Computed values

- InAlN2 (space group P3m1), -3% uniaxial strain along [0001]: PBE0@PBE theoretical bandgap energy 2.91 eV; vs experimental value: Al0.5In0.5N (alloy, wurtzite, P63mc): optical gap = 2.56 eV (film, sputtered on sapphire, degenerate n-type 10^20-10^21 cm-3, Burstein-Moss shifted)
- HfPtCl6 (space group P312, trigonal), P = 3 GPa: vdW-DF-C09 DOS near EF (about ±0.2 eV) 0.810 states/eV per atom
- Ba3ZrSn2O9 (space group P4/mmm, tetragonal), P = 8 GPa: DFT-PBEsol lattice parameter along the a axis 4.098 Å, unit cell dimension c 12.22 Å, mass density 7.156 g/cm³, nearest-neighbor distance averaged over all atoms 2.207 Å, shortest bond length from O to its first coordination sphere 2.024 Å, d_max from O to its first coordination shell 2.062 Å
- Ga7AlP3As5 (space group Cm): DFT-PBEsol formation energy -0.36 eV/atom